Calculated properties

V4C3 in Cmmm, v_C^0 (site 2 of 2), 28-site supercell
functional: HISS
density of states within about 0.4 eV of the Fermi level: 0.458 states/eV per atom

Ba7BiSb2O2 in I4/mmm
functional: HSE06
density of states within about 0.4 eV of the Fermi level: 0.435 states/eV per atom

Sc6BiSe3 in P21/m
functional: PET-OMat-S (machine-learned potential)
volume: 22.9 Å³ per atom

LaRhSn2 in Cmcm, (100) face, slab thickness = 9.0 Å
functional: r2SCAN
density of states within about 0.2 eV of the Fermi level: 0.679 states/eV per atom

CrMnCoSi in F-43m
functional: PBEsol
remark: doubtful
elastic constant C12: 178.7 GPa
elastic constant C44: 145.7 GPa
largest spin moment on one atom: 2.411 μB
Poisson's ratio (Hill average): 0.296
longitudinal speed of sound in a polycrystal: 7.005 km/s
transverse speed of sound in a polycrystal: 3.773 km/s

YSeF in P63/mmc, (10-10) surface, 7.0 Å film
functional: r²SCAN+D3(BJ)
electron affinity: 4.03 eV

Co3Ni2 in R-3m, (0001) surface, 10.0 Å film
functional: N12
net magnetic moment: 1.19 μB per atom

BaZn2Ga6 in P4/mmm, V_Ga^0 (10-fold site), 36-atom cell, μ_i = μ_i(pure element)
functional: HSE06
remark: doubtful: it includes the strain energy of another functional's geometry
formation energy: -0.39 eV

AuAs2F12 in P-1, Se substituting for F (site 5 of 6), 1 in 24
functional: LDA
remark: doubtful: it includes the strain energy of another functional's geometry
substitution energy: 2.68 eV

BaAg3Sb2 in P-1, neutral N interstitial, 24-atom cell, from the pure elements
functional: MACE-MPA-0 (machine-learned potential)
formation energy: 0.95 eV

In5As3Sb2 in C2/m, V_Sb^0, 30-atom cell, μ_i = μ_i(pure element)
functional: LDA
remark: doubtful: it includes the strain energy of another functional's geometry
formation energy: 0.28 eV

In4GaPAs4 in Cm, (010) surface, 8.4 Å film
functional: HLE16
electron affinity: 4.79 eV

B1 InSe, Sc_In, doped with 6.25% scandium
functional: HSE06
remark: doubtful: the k-mesh, or the interpolation on it, may be too coarse
density of states within about 0.4 eV of the Fermi level: 0.370 states/eV per atom

Ca3SbBr3 in Pm-3m, Si substituting for Sb, 1 in 4
functional: AM05
remark: doubtful: it includes the strain energy of another functional's geometry
substitution energy: 2.37 eV

TaNiB in Cmcm
functional: CHGNet 0.3.0 (machine-learned potential)
volume: 11.2 Å³ per atom

CrF5 in C2/c
functional: LDA+U
remark: doubtful: the run may have ended in a false, metastable or unconverged electronic or spin state
largest spin moment on one atom: 1.204 μB